First-principles data

## MnFe2Al3 (space group P2/m)
MS0 results
density of states within about 0.4 eV of the Fermi level: 0.481 states/eV per atom
spin polarisation near the Fermi level: -34.24 %
largest spin moment on one atom: 2.429 μB

## NbMo2Se2Te4 (space group P3m1)
DFT-HSE06 results
density of states within about 0.4 eV of the Fermi level: 0.425 states/eV per atom